First-principles data

crystal  system  functional  remark  harmonic wavenumber [cm-1]
amorphous SiO$_{2}$ with 4.1 OH/nm²  band of the Si-O stretch of OH bonded to Si (mixed with the motion of the slab's own bonds; the lower in wavenumber of 2 such; one mode per cell) at the reacting site before the step O-H* + Si(nPr)Cl3 → O-Si(nPr)Cl2* + HCl, 1.5 nm² cell  rev-vdW-DF2  such values missed their lab check in r2SCAN+rVV10; one small patch, and a learned potential made the glass; less sure, as it couples to atoms that were held  897
monoclinic HfO$_{2}$  S–C defect pair ($\mathrm{S_{O}}$–$\mathrm{C_{O}}$), charge -2, at a 4-fold site of O and a 3-fold site of O, C1 symmetry, local vibrational mode: the only one  HSE06 at r²SCAN's lattice  its lab check passed, but had no case like this; may lie within the host's longitudinal optical band  867
bare Ru(0001)  band of the bend of CH bonded to two C and Ru (mixed with the bend of NH bonded to C and Ru; the 3rd highest in wavenumber of 7 such; one mode per cell) at the reacting site after the step aniline → NHPh* + H* (aniline dissociates at a bond to H), 1.0 nm² cell  rev-vdW-DF2  such values missed their lab check in r2SCAN+rVV10; the product may have lower forms  1257
bare Si(001) slab with the (2×1) reconstruction  band of the rock of GeH2 bonded to Ge and Si (mixed with the rock of GeH2 bonded to Ge; motion of the slab's own bonds; one mode per cell) at the reacting site after the step Ge2H6(g) → Ge2H5* + H* (at neighbouring atoms of two dimers in one row (bare Si and bare Si)), 2.4 nm² cell  r²SCAN+rVV10  the product may have lower forms; less sure, as it couples to atoms that were held  431